With r²SCAN, we obtain for the point defect Te_Br in hexagonal RbSn2AsBr2 [P-6m2, No. 187] (site fraction 1/8) (remark: doubtful) a ΔE$_{sub}$ of 1.34 eV.
With GGA-PBE, we obtain for substitutional tin on the aluminum site ($\mathrm{Sn_{Al}}$) in TiNbRu$_4$Al$_2$ [R$\bar{3}$m, no. 166] (1 in 8) (remark: doubtful: it includes the strain energy of another functional's geometry) a ΔE$_{sub}$ of 1.33 eV.
With PET-OMat-S+D3(BJ) (machine-learned potential), we obtain for substitutional gold on the cadmium site ($\mathrm{Au_{Cd}}$) (next to 3 S and 1 Se) in ordered CdS$_{0.5}$Se$_{0.5}$ [P3m1, no. 156] (1 in 18) a ΔE$_{sub}$ of 1.96 eV.
With GGA-PBE, we obtain for substitutional oxygen on the nitrogen site ($\mathrm{O_{N}}$) in Ta$_2$NbN$_3$ [P$\bar{6}$, no. 174] (1 in 18) a ΔE$_{sub}$ of -0.78 eV.
With GGA-PBE, we obtain for Te substituting for Bi in Li6SbBi [R-3m] (under -0.5% of biaxial strain in the (0001) plane ({111} on the underlying cubic axes), 1 in 4) (remark: doubtful: it includes the strain energy of another functional's geometry) a ΔE$_{sub}$ of -0.38 eV.
With SevenNet-0 (machine-learned potential), we obtain for In substituting for Mg in MgCd2Se3 [P21] (1 in 4) a ΔE$_{sub}$ of 1.36 eV.
Calculations on substitutional palladium on the platinum site ($\mathrm{Pd_{Pt}}$) in PtTe [R$\bar{3}$m, no. 166] (1 in 14) with PBE+D3(BJ) yield a ΔE$_{sub}$ of 0.12 eV.
With GGA-PBEsol, we obtain for substitutional arsenic on the phosphorus site ($\mathrm{As_{P}}$) in LaIrP [I4$_1$md, no. 109] (1 in 10) a ΔE$_{sub}$ of 0.49 eV.
With GGA-PBEsol, we obtain for substitutional lead on the silver site ($\mathrm{Pb_{Ag}}$) in α′-Ag$_3$In [Pm$\bar{3}$m, no. 221] (1 in 24) (remark: doubtful) a ΔE$_{sub}$ of 0.74 eV.
Calculations on substitutional germanium on the silicon site ($\mathrm{Ge_{Si}}$) in alpha-SrSi$_2$ (1 in 16) with r²SCAN+SOC (remark: doubtful: it includes the strain energy of another functional's geometry) yield a ΔE$_{sub}$ of -0.11 eV.
With r²SCAN, we obtain for Cd substituting for Al (site 2 of 5) in WMoAl10 [P312] (1 in 30) a ΔE$_{sub}$ of 1.62 eV.
With PET-OMAD-S (machine-learned potential), we obtain for substitutional bismuth on the tin site ($\mathrm{Bi_{Sn}}$) (site 2 of 2) in ordered Si$_{0.5}$Ge$_{0.25}$Sn$_{0.25}$ [P3m1, no. 156] (1 in 8) a ΔE$_{sub}$ of 0.77 eV.
With SevenNet-l3i5 (machine-learned potential), we obtain for Bi substituting for Cd in Cd2Ta2O7 [Fd-3m] (1 in 8) a ΔE$_{sub}$ of -0.13 eV.
Calculations on substitutional aluminum on the zinc site ($\mathrm{Al_{Zn}}$) (site 2 of 2) in ordered Mg$_{0.5}$Zn$_{0.5}$O [P3m1, no. 156] (1 in 8) with r²SCAN yield a ΔE$_{sub}$ of -2.27 eV.
Calculations on substitutional platinum on the cobalt site ($\mathrm{Pt_{Co}}$) in HfCo$_2$ [Fd$\bar{3}$m, no. 227] (1 in 16) with GGA-PBEsol yield a ΔE$_{sub}$ of -0.81 eV.
With MACE-MPA-0 (machine-learned potential), we obtain for substitutional germanium on the tin site ($\mathrm{Ge_{Sn}}$) in Ti$_2$CSn MAX phase (under +1.6% of biaxial strain in the (0001) plane (on the ordered crystal's own axes), 1 in 8) a ΔE$_{sub}$ of -0.19 eV.